Computed values

At the r2SCAN meta-GGA level, tetragonal Pd<sub>4</sub>TiZrHf<sub>2</sub>Ge<sub>8</sub> in I4mm, tetragonal shows a ΔE<sub>f</sub> of -0.52 eV atom⁻¹. At the PET-OMat-S (machine-learned potential) level, orthorhombic SnPb<sub>2</sub>S<sub>3</sub> in Imm2, orthorhombic shows a ΔE<sub>f</sub> of -0.51 eV atom⁻¹. At the r2SCAN meta-GGA level, monoclinic CuYSTe in P2<sub>1</sub>/c, monoclinic shows a ΔE<sub>f</sub> of -1.37 eV atom⁻¹. According to DFT-LDA, trigonal Sn<sub>4</sub>AgAuPd<sub>2</sub> in P-3m1, trigonal (remark: doubtful: it includes the strain energy of another functional's geometry) has a ΔE<sub>f</sub> of -0.27 eV atom⁻¹. According to BLYP, tetragonal AlFe<sub>2</sub>W in P4/mmm, tetragonal (remark: doubtful: it includes the strain energy of another functional's geometry) has a ΔE<sub>f</sub> of -0.07 eV atom⁻¹. According to r2SCAN meta-GGA, orthorhombic ZnHgSeTe in Pmn2<sub>1</sub>, orthorhombic has a ΔE<sub>f</sub> of -0.45 eV atom⁻¹. According to r2SCAN meta-GGA, AuCu2 in I41/amd has a ΔE<sub>f</sub> of -0.04 eV atom⁻¹. According to DFT-LDA, triclinic Ta<sub>2</sub>Te<sub>8</sub>ICl in P1, triclinic (remark: doubtful: it includes the strain energy of another functional's geometry) has a ΔE<sub>f</sub> of -0.35 eV atom⁻¹. According to DFT-LDA, rhombohedral ZrNaS<sub>2</sub> in R-3m, rhombohedral (remark: doubtful: it includes the strain energy of another functional's geometry) has a ΔE<sub>f</sub> of -1.68 eV atom⁻¹. At the r2SCAN+D3(BJ)-ATM level, monoclinic CaOCl in C2/m, monoclinic shows a ΔE<sub>f</sub> of -2.49 eV atom⁻¹. According to r2SCAN meta-GGA, tetragonal NiCu<sub>5</sub>V<sub>2</sub> in P-4m2, tetragonal has a ΔE<sub>f</sub> of 0.12 eV atom⁻¹. According to r2SCAN+D3(BJ), cubic Ga<sub>2</sub>Nb<sub>3</sub>C in P4<sub>1</sub>32, cubic has a ΔE<sub>f</sub> of -0.55 eV atom⁻¹. At the PET-OMat-S (machine-learned potential) level, tetragonal V<sub>2</sub>ZrHf<sub>5</sub>N<sub>8</sub> in P4mm, tetragonal shows a ΔE<sub>f</sub> of -1.58 eV atom⁻¹. According to r2SCAN meta-GGA, CsKPdH6 in F-43m has a ΔE<sub>f</sub> of -0.27 eV atom⁻¹. At the DFT-LDA level, monoclinic Al<sub>4</sub>InScN<sub>6</sub> in Cm, monoclinic (remark: doubtful: it includes the strain energy of another functional's geometry) shows a ΔE<sub>f</sub> of -1.47 eV atom⁻¹. According to HSE06 hybrid DFT, trigonal TaZr<sub>2</sub>C<sub>2</sub>N in P3m1, trigonal (remark: doubtful: it includes the strain energy of another functional's geometry) has a ΔE<sub>f</sub> of -1.15 eV atom⁻¹.